Formula & Space group & System & experiment & Method & Remark & Result \\
\hline
Ti2NbSn & Fm-3m & - & - & r²SCAN & - & bulk elastic modulus 128 GPa \\
monoclinic NiGa15Bi8P8 & C2 & - & - & r2SCAN+rVV10 & - & net spin moment 0.00 Bohr magnetons per atom \\
cubic potassium metatantalate & - & - & density 7.022 g/cm³ (cubic perovskite, calculated from crystal structure) & r2SCAN+rVV10 & - & calculated density 7.05 g/cc; energy above the convex hull of competing phases -95 meV atom⁻¹; E_coh per atom 6.55 eV per atom \\
monoclinic Ba(ClO3)2·H2O & C2/c & - & - & r2SCAN+rVV10 & - & modulus of elasticity in shear 17 GPa; tensile modulus 44 GPa \\
cubic ErCu4Ag & F-43m & - & - & r²SCAN & - & H adsorption energy (r2SCAN) -0.57 eV; S adsorption energy (r2SCAN) -2.92 eV \\
triclinic Bi15ScZr8O40 & P1 & - & - & r²SCAN & - & mh* along the heaviest direction 2.55 m_0; energy separation between the highest and second-highest valence bands at the VBM k-point 0.17 eV; minimum splitting between the top two valence bands near the VBM 0.05 eV; depth of the highest opposite-spin valence state below the valence band maximum 0.00 eV \\
trigonal NdHfSbO6 & P312 & - & - & HSE & without LO-TO splitting & highest phonon wavenumber at q = 0 (without LO–TO splitting) 679 cm⁻¹ \\
hexagonal ZrBeSi & P6_3/mmc & - & - & GGA-PBEsol & - & volume 14.2 Å^3/atom \\
cubic ordered Cs1.875K0.125TaI6 & F-43m & - & - & r2SCAN+rVV10 & - & calculated density 5.28 g/cc; energy above the convex hull of competing phases 3 meV atom⁻¹; E_coh per atom 3.19 eV per atom \\
tetragonal ScMn4P2 & P4_2/mnm & - & - & r²SCAN & - & energy cost of the most favourable interchange of two atoms of different species 3.08 eV \\
hexagonal Sr4Pd5Zn3 & P-6m2 & compare: mixture & - & GGA-PBEsol & - & DFT energy gap at the PBEsol level 0.00 eV \\
monoclinic Pb16O15Te & Cm & - & - & HSE06+D3 & - & formation energy per atom -0.93 eV per atom \\
orthorhombic BaMgO2 & Cmcm & - & - & HSE06 with spin-orbit coupling where it matters, at 300 K & - & electron density-of-states effective mass (HSE06) 0.63 m_0 \\
triclinic Ba7MgW8O32 & P1 & - & - & B3LYP & without LO-TO splitting & highest phonon wavenumber at q = 0 (without LO–TO splitting) 952 cm⁻¹ \\
RuRh8 & I4/mmm & dilute Pd solute & - & r²SCAN & - & Ru-site substitutional solution enthalpy of Pd 0.47 eV; heat of solution of palladium on the ruthenium sublattice at the solubility limit 0.47 eV; misfit volume of substitutional palladium on the ruthenium sublattice 1.3 Å³ \\
Sr3Ga4 & Immm & - & - & r²SCAN & - & formation energy per atom -0.53 eV per atom \\
orthorhombic Ba3IrO5 & Immm & - & - & HSE & - & calculated Eg^dir 1.33 eV \\
Mg3BiSb & P3m1 & (11-20) surface & - & r2SCAN+rVV10 & - & surface formation energy 0.67 J m-2 \\
Mg2Ag5Al & Pbam & - & - & r²SCAN & - & calculated density 7.43 g/cc; energy above the convex hull of competing phases 10 meV atom⁻¹; E_coh per atom 2.81 eV per atom; electronic density of states at the Fermi level N(EF) 0.25 per eV per atom \\
monoclinic Sc6GeTe5 & C2/m & - & - & r2SCAN+rVV10 & - & bulk elastic modulus 68 GPa \\
Zr2CoCuGe2 & Pmc21 & - & - & r²SCAN & - & modulus of elasticity in shear 81 GPa; tensile modulus 205 GPa \\
hexagonal Rb3K3Se2S4 & P-62m & - & - & HSE & - & calculated Eg^dir 2.24 eV; calculated SOC-corrected band gap 1.92 eV \\
monoclinic Nb15SnC8 & Cm & - & - & r²SCAN & - & bulk elastic modulus 217 GPa \\
tetragonal Nb4CoSi(211) & P4/mcc & - & - & RPBE & - & RPBE ΔE_ads(*C) 0.71 eV \\
Nb4FeSi & P4/mcc & - & - & r2SCAN+rVV10 & - & bulk elastic modulus 191 GPa \\
trigonal Na3InCl6 & P-31c & - & - & r2SCAN+rVV10 & - & calculated density 2.65 g/cc; energy above the convex hull of competing phases -5 meV atom⁻¹; E_coh per atom 3.27 eV per atom \\
rhombohedral Sc3AlO6 & R-3 & - & - & r²SCAN & - & modulus of elasticity in shear 95 GPa; tensile modulus 246 GPa \\
monoclinic Ta3Te4Se2 & C2/m & - & - & r2SCAN+D4 & - & modulus of elasticity in shear 23 GPa; tensile modulus 56 GPa \\
hexagonal YGaO3 & P6_3cm & - & - & r²SCAN & - & calculated density 5.58 g/cc; energy above the convex hull of competing phases 38 meV atom⁻¹; E_coh per atom 6.09 eV per atom \\
cubic AgGaCr4S8 & F-43m & - & - & r²SCAN & - & largest local moment 2.74 μB; magnetization 0.00 T; energy advantage of parallel spin alignment over the best alternative arrangement -4 meV per magnetic atom \\
cubic NaSrZrSbO6 & F-43m & - & - & r²SCAN & - & volume 13.1 Å^3/atom \\
tetragonal SrZnBi2(101) & I4/mmm & - & - & GGA-PBEsol & - & electron work function 3.77 eV \\